DFT-PBE gives the neutral V_Ti defect in HfTiSe4 [P-3m1] (24-atom simulation cell) a density of states within about 0.4 eV of the Fermi energy of 0.396 states/eV per atom.
PBE+rVV10L predicts that HfTiV2O8 [Cm] has a density of states within about 0.4 eV of the Fermi energy of 0.242 states/eV per atom, a spin polarization around the Fermi energy of 90.10 % and a largest local spin magnetic moment μ_spin of 1.038 μB.
DFT-r2SCAN gives B substituting for C in Si3C [P-1] (1 in 8) a density of states within about 0.4 eV of the Fermi energy of 0.075 states/eV per atom.
PW91 gives La3Y [P6_3/mmc] a density of states within about 0.4 eV of the Fermi energy of 1.783 states/eV per atom.
DFT-PBEsol gives the neutral H_i defect in Hf2Zr2TiN5 [R3m] (40-atom simulation cell) a density of states within about 0.4 eV of the Fermi energy of 0.314 states/eV per atom.
DFT-r2SCAN gives the Mn_Hf defect in HfNb2 [P-3m1] (x_Mn = 25%) a density of states within about 0.4 eV of the Fermi energy of 1.226 states/eV per atom.
DFT-PBEsol predicts that the neutral Sn_i defect in α-tin monoxide (32-atom simulation cell) has a density of states within about 0.4 eV of the Fermi energy of 0.163 states/eV per atom.
DFT-PBE gives the neutral V_Si defect (site 1 of 4) in Pt8Ge3Si5 [Pm] (32-atom simulation cell) a density of states within about 0.4 eV of the Fermi energy of 0.266 states/eV per atom.